{"compound": "orthorhombic HfTi3C2N2", "space_group": "Pmm2", "system": "neutral Hf vacancy, 32-atom cell, μi = μi(pure element)", "method": "GGA-PBEsol", "remark": "doubtful", "formation energy [eV]": 6.18}
{"compound": "wurtzite BN", "system": "(11-20) surface, 6.4-Å-thick slab", "method": "GGA-PBEsol", "ionization potential [eV]": 6.52}
{"compound": "monoclinic Mo2S3Se", "space_group": "P2/m", "system": "two-dimensional crystal, 2-layer stack", "method": "PBE+D3(BJ)", "remark": "doubtful", "electron effective mass [m_e]": 0.78}
{"compound": "triclinic In5GaAs2P4", "space_group": "P1", "method": "HSE06+D3(BJ)", "calculated band gap [eV]": 1.29}
{"compound": "TaWS4", "space_group": "P-6m2", "system": "Cl substituting for S (next to 3 Ta), 1 in 16", "method": "PBE+D3(BJ)", "lattice constant a [Å]": 3.222, "lattice constant c [Å]": 12.09, "mean distance from the doped site to its 3 nearest neighbours [Å]": 2.538, "change in volume per atom [%]": 0.238}
{"compound": "orthorhombic ZnCdTe2", "space_group": "Fdd2", "method": "HSE06@PBE", "calculated band gap [eV]": 1.77}
{"compound": "cubic TiNbRu2", "space_group": "Fm-3m", "system": "(110) surface, 4.4-Å-thick slab", "method": "PET-OMat-S (machine-learned potential)", "surface energy [J/m2]": 2.04}
{"compound": "rhombohedral InCu3O2", "space_group": "R-3m", "system": "neutral O vacancy, 24-atom host supercell", "method": "r²SCAN", "remark": "doubtful: the average over energy may be far from the value at the Fermi level itself, and can even change the other way", "density of states within about 0.4 eV of the Fermi level [states/eV per atom]": 0.094}